DFT results

Ga3PO7 (R3m), temperature: 300, mass of: P, mass: 74.9 by Boltzmann equation in PET-MAD, on a structure that the potential relaxed and DFT didn't, with P's mass set to 74.9 -> MLIP-BTE ⟨κ_l⟩ at 300 K with one element assigned a different mass 4.63 W m-1 K-1, lattice thermal conductivity along the most conductive direction at 300 K from the Boltzmann transport equation (machine-learned potential, atomic mass of one element changed) 4.80 W m-1 K-1, phonon thermal conductivity κ_ph in the lowest-κ direction at 300 K, from the Boltzmann equation with an ML potential and a modified mass for one element 4.54 W m-1 K-1, ratio of κ_ph along the most conductive direction to that along the least conductive at 300 K with one element assigned a different mass (Boltzmann transport, ML force field) 1.06, mean lattice thermal conductivity κ_l at 300 K from Boltzmann transport using an ML potential, with all elements monoisotopic and one assigned a different mass 4.64 W m-1 K-1, mean frequency-normalised phonon broadening at 300 K from Boltzmann transport using an ML force field with one element's atomic mass artificially changed 2.98 %
ordered In1.5Ga0.5O3 (Ia-3), temperature: 300, mass of: Ga, mass: 50.9 by Boltzmann equation in PET-MAD, on a structure that the potential relaxed and DFT didn't, with Ga's mass set to 50.9 -> MLIP-BTE ⟨κ_l⟩ at 300 K with one element assigned a different mass 7.63 W m-1 K-1, lattice thermal conductivity along the most conductive direction at 300 K from the Boltzmann transport equation (machine-learned potential, atomic mass of one element changed) 7.63 W m-1 K-1, phonon thermal conductivity κ_ph in the lowest-κ direction at 300 K, from the Boltzmann equation with an ML potential and a modified mass for one element 7.63 W m-1 K-1, ratio of κ_ph along the most conductive direction to that along the least conductive at 300 K with one element assigned a different mass (Boltzmann transport, ML force field) 1.00, mean lattice thermal conductivity κ_l at 300 K from Boltzmann transport using an ML potential, with all elements monoisotopic and one assigned a different mass 7.63 W m-1 K-1, mean frequency-normalised phonon broadening at 300 K from Boltzmann transport using an ML force field with one element's atomic mass artificially changed 2.24 %
Al5Y3O12 (Ia-3d), temperature: 300, mass of: Y, mass: 45.0 by Boltzmann equation in PET-MAD, on a structure that the potential relaxed and DFT didn't, with Y's mass set to 45 -> MLIP-BTE ⟨κ_l⟩ at 300 K with one element assigned a different mass 12.15 W m-1 K-1, lattice thermal conductivity along the most conductive direction at 300 K from the Boltzmann transport equation (machine-learned potential, atomic mass of one element changed) 12.15 W m-1 K-1, phonon thermal conductivity κ_ph in the lowest-κ direction at 300 K, from the Boltzmann equation with an ML potential and a modified mass for one element 12.15 W m-1 K-1, ratio of κ_ph along the most conductive direction to that along the least conductive at 300 K with one element assigned a different mass (Boltzmann transport, ML force field) 1.00, mean lattice thermal conductivity κ_l at 300 K from Boltzmann transport using an ML potential, with all elements monoisotopic and one assigned a different mass 12.16 W m-1 K-1, mean frequency-normalised phonon broadening at 300 K from Boltzmann transport using an ML force field with one element's atomic mass artificially changed 0.99 %
Mg3As2O8 (I-4), temperature: 300, mass of: Mg, mass: 54.9 by Boltzmann equation in PET-OMat, on a structure that the potential relaxed and DFT didn't, with Mg's mass set to 54.9 -> MLIP-BTE ⟨κ_l⟩ at 300 K with one element assigned a different mass 2.71 W m-1 K-1, lattice thermal conductivity along the most conductive direction at 300 K from the Boltzmann transport equation (machine-learned potential, atomic mass of one element changed) 3.11 W m-1 K-1, phonon thermal conductivity κ_ph in the lowest-κ direction at 300 K, from the Boltzmann equation with an ML potential and a modified mass for one element 1.91 W m-1 K-1, ratio of κ_ph along the most conductive direction to that along the least conductive at 300 K with one element assigned a different mass (Boltzmann transport, ML force field) 1.63, mean lattice thermal conductivity κ_l at 300 K from Boltzmann transport using an ML potential, with all elements monoisotopic and one assigned a different mass 2.72 W m-1 K-1, mean frequency-normalised phonon broadening at 300 K from Boltzmann transport using an ML force field with one element's atomic mass artificially changed 2.49 %